First-principles data

Q: What does LAK give for InSc3N4 (space group #221) (+2% equibiaxial strain in (001))?
A: The volume is 12 A^3/atom.

Task: estimate the GGA-PBEsol result for Nb2ZrSi2C5 (space group #156) (P3m1 configuration, 40% heteroatomic pairs).
Answer: volume 13 A^3/atom